| Compound | System | Method | Remark | Result |
|---|---|---|---|---|
| formation of the O⁺ fragment ion from gaseous VO(NH2)3⁺ by neutral loss of V(NH2)3 | - | ωB97M-V//ωB97X-D3(BJ) | not checked against measurements; unsure, as CCSD(T) disagrees | dissociation energy at 0 K 11.17 eV |
| gas-phase negative ion formation via e⁻ + SnF2Cl → SnF2⁻ + Cl | - | B2GP-PLYP-D3(BJ)//ωB97X-D3(BJ) | not checked against measurements | thermochemical reaction threshold ΔE(0 K) 0.41 eV |
| adsorbate-free (111) surface of CoSi2 with Si/Co/Si as its top three atomic layers | Cl atom (in Cl3Hf; bonded to Hf, and to Si of the surface; one of 2 alike) of reacted HfCl4 (split into Cl3Hf (on Co and Si) and Cl (on Co and Si)), surface coverage 0.91 nm⁻² | r2SCAN on r2SCAN+rVV10 geometries | other products may be lower | ground-state partial charge on Cl from Bader analysis -0.66 e; Bader charge on core-ionised Cl, counting the hole's positive charge -0.06 e; increase in the adsorbate's Bader electron population with the core hole (an overestimate of the charge transfer) 0.57 |
| clean Co(0001) | reaction MoO2Cl2 → MoO2Cl* + Cl* at a full inhibitor layer of acetylacetone (enol) (bound by Hacac → C5H7O2* + ½ H2; 2.7 per nm²), surface cell area 1.47 nm², p = 10 Pa | transition-state theory on r2SCAN+rVV10 | not checked against measurements; from a constrained structure, not a true saddle; the adsorbed precursor is ionized, so this holds only at about one per cell; the top may be a constrained point on the way into the layer; with estimated vibrations | log10 of the attempt frequency for reaction from the adsorbed state in s⁻¹ at 400 °C 12.2; log10[k(400 °C)/s⁻¹] for the adsorbed precursor state reacting 7.6 |
| single gas-phase pair of neutral Sc and Br atoms | lowest state found, E(AB) − E(A) − E(B) | scalar-relativistic Hartree-Fock | not checked against measurements | E_int at R = 2 Å -0.496 eV; E_int at R = 2.2 Å -2.522 eV |
| H-covered Si(111) | reaction GaCl3(g) + H* → GaCl2* + HCl(g) (exchange with a surface group; the two bonds swap partners) at a surface Si atom, periodic surface cell, 1.15 nm² | transition-state theory on r2SCAN+rVV10 | not checked against measurements | log10 k (s⁻¹) for barrier crossing from the adsorbed state, 800 °C 7.0; log10 k (s⁻¹) for barrier crossing from the adsorbed state, 1000 °C 7.9 |
| CCCCO(a) → CCC(a) + CO(a) on the ruthenium (10-11) surface | - | harmonic transition-state theory on RPBE//rev-vdW-DF2 | - | base-10 logarithm of the forward reaction rate constant in s⁻¹ at 200 °C 9.4; base-10 logarithm of the forward reaction rate constant in s⁻¹ at 300 °C 10.1; base-10 logarithm of the forward reaction rate constant in s⁻¹ at 400 °C 10.6; log₁₀(k_−1/s⁻¹), reverse step, per site with θ = 1 for each reacting adsorbate, T = 300 °C 3.2 |
| bulk InAs (F-43m) in which Mg substitutes for 6.25% of the In (N_Mg = 1.1×10²¹ cm⁻³) | periodically arranged neutral impurities, cell dimensions from r2SCAN+rVV10 for the undoped crystal, no spin-orbit interaction | LAK on r2SCAN geometries | not checked against measurements | scattering potential of the dopant for valence band holes (product of cell volume and r.m.s. matrix element, wave vector change 0.73 Å⁻¹, 0.26 eV from the band edge) 18 eV Å³ |
| SnO2 (tetragonal, P42/mnm) with 6.25% Nb occupancy of the Sn site (1.7×10²¹ cm⁻³) | neutral dopants in a periodic supercell, undoped r2SCAN lattice parameters, without SOC | HSE06 on r2SCAN geometries | not checked against measurements | total magnetic moment per dopant 1 μ_B; local magnetic moment of Nb 0.76 μ_B; magnetic moment on the neighbours of Nb -0.06 μ_B |
| amorphous HfO2 with 6.7 OH per nm² | reaction BuNH2 → C4H10N* + H* (by N-H scission; BuNH2 = butylamine), 1.19 nm² cell, gas at 10 Pa | transition-state theory on r2SCAN+rVV10 | this method missed its lab check on sticking probabilities; a lower path may exist; one patch of a glass that a learned potential made; the product can fall back, so it assumes a further step that takes 1 s; with estimated vibrations | log10 of the net rate per site in s⁻¹ at 150 °C, ignoring competing reactions -12.2; log10 of the net rate per site in s⁻¹ at 250 °C, ignoring competing reactions -10.6; log10 of the net rate per site in s⁻¹ at 350 °C, ignoring competing reactions -11.1; log10 of the net rate per site in s⁻¹ at 450 °C, ignoring competing reactions -11.6 |
| gas-phase reaction Al(CH3CH(CH2)CH3)2(Me-amd) → Al(CH3CH(CH2)CH2)(Me-amd) + CH3CH(CH3)CH3 | Me-amd: N,N'-dimethylacetamidinate | PBE0-D3(BJ) | the same calculation in ωB97M-V missed its lab check on main-group barriers | single-step activation enthalpy at 298 K 225.1 kJ/mol; Eyring activation entropy at 298 K and 1 bar (single step) -18 J/(mol K) |
| amorphous InGaZnO4 | O atom (neighbours Ga at 1.84 Å (which has 4 O), Ga at 1.84 Å (4 O), Zn at 2.03 Å (4 O); 3.77 Å from the defect) at an O vacancy (charge 0; the missing O was bonded to 1 In and 2 Ga; nearest metals Ga at 1.9 Å, In at 2.2 Å, Ga at 3.0 Å, In at 3.0 Å and Zn at 3.5 Å), 1 eV broadening, energy scale calibrated to ZnO's measured peak | r2SCAN with half a core hole | not checked against measurements; a learned potential made the glass; includes a lasting rearrangement of the glass | O K-edge σ_abs at peak 1 of 3 1.30 Mb; oxygen K-edge photoabsorption cross section at peak 2 of 3 0.83 Mb; photoabsorption cross-section σ at the 3rd of 3 O K-edge peaks 0.51 Mb |
| gas-phase reaction CHCCHCCCHCHO → CHCCHCCCH + HCO | - | ωB97M(2)//PBE0-D3(BJ) | not checked against measurements | ΔH_rxn at 298 K 336.5 kJ/mol |
| the gas-phase dissociative ionization e⁻ + SnF2I → SnF2 + I⁺ + 2 e⁻ | - | ωB97M-V//ωB97X-D3(BJ) | not checked against measurements | thermochemical reaction threshold ΔE(0 K) 10.77 eV |
| H/4H-SiC(0001) (one H on every first-layer Si) | tetrakis(dimethylamido)hafnium adsorbed, surface cell area 0.98 nm², p = 10 Pa | transition-state theory on rev-vdW-DF2//r2SCAN+rVV10 | not checked against measurements; on the hexagonally stacked one of this polytype's two terraces | log10 of the fractional coverage of physisorbed or chemisorbed intact molecules in equilibrium with the gas at 250 °C, not counting reactions -10.6 |
| β-Si3N4(0001) slab carrying 6.0 OH and 6.0 NH surface groups per nm² | reaction Ru(dmbd)(CO)3 → Ru(dmbd)(CO)2* + CO (Ru(dmbd)(CO)3 = tricarbonyl(2,3-dimethylbutadiene)ruthenium), simulation cell cross-section 1.50 nm² | r2SCAN+rVV10 | the slab has a lower form | Ru–O separation at the saddle point for the bond that forms 2.63 angstrom; d_TS(Ru–C) of the bond cleaved in the reaction 2.64 angstrom; lower bound on the imaginary frequency along the reaction coordinate at the transition state 75 1/cm; zero-point energy correction to the transition-state energy relative to the separated reactants -0.03 eV |